Calculated properties

Formula; Symmetry; Case; Method; Remark; Result; experiment
Rb2CuNiCl6; P-3m1; -1% biaxial strain in the (0001) plane; PBEsol; -; magnetic moment per atom 0.20 Bohr magnetons per atom; -
Zr3TiIn2C2; #156; -; PBEsol; -; lowest optical-branch frequency at the BZ center (negative for an imaginary mode) 64.94 cm^-1; -
Au3Ge; #140; at 9 GPa; MS-B86bl; -; D(E) averaged from about 0.4 eV below to about 0.4 eV above EF 0.372 states/eV per atom; -
ZnCuHf2O6; #146; -; r2SCAN; doubtful; volume 11.4 A^3/atom; -
Rb2K2MgP2; R-3m; -; PBEsol; -; volume 37.7 A^3/atom; -
Ti3Ni3PtP4; #8; -; r2SCAN; -; harmonic average of the effective mass of holes over crystal directions 1.109 m_e; -
CIN; #59; -; PET-MAD-S 1.6+D3(BJ) (machine-learned potential); doubtful: it relaxed to a cell whose proportions differ from the given one's by over 8%; formation enthalpy 0.42 eV atom⁻¹; CIN (R3m): formation enthalpy 169 kJ/mol (298 K)
Y6NiGe2; #189; -; r2SCAN; -; D(E) averaged from about 0.2 eV below to about 0.2 eV above EF 1.327 states/eV per atom; -
ZrPdAuTl; F-43m; -; PBEsol; -; "elastic tensor component C44 60.71 GPa; isotropic Poisson ratio (VRH) 0.437"; -
CsKI2O6; #6; +1.5% biaxial strain in the (001) plane, other dimensions held; r2SCAN; -; "harmonic average of the effective mass of holes over crystal directions 0.911 m_e; energy difference ΔE with respect to the unstrained lattice 1.140 meV per atom; direction-averaged in-plane stress σip (positive for tension) 0.900 GPa"; -
Pt4CoCuAl6; #139; +1% biaxial strain in the (001) plane; r2SCAN; doubtful; longest Al–X distance (X = first-shell neighbor) 3.078 Å; -
Nd2Rh2Al; #71; at 5 GPa; BEEF-vdW; -; computed electronic band gap 0.00 eV; -
ZrPdSi; #62; at 2 GPa; HSE06; -; volume 16.1 A^3/atom; -
W3GaC2; #194; -; HSE06; -; volume 12.3 A^3/atom; -
BaRu2SiP; #107; -; r2SCAN; -; formation enthalpy -0.88 eV atom⁻¹; -
Ga2AlN2As; #44; -; MACE-MPA-0 (machine-learned potential); doubtful: it relaxed to a cell whose proportions differ from the given one's by over 8%; "G_Hill 43.50 GPa; VRH Young's modulus 113.7 GPa; isotropic Poisson ratio (VRH) 0.306; theoretical Vickers hardness (Hv, empirical model) 6.568 GPa; aggregate compressional wave velocity VP 5.543 km/s; polycrystalline transverse sound velocity 2.928 km/s"; -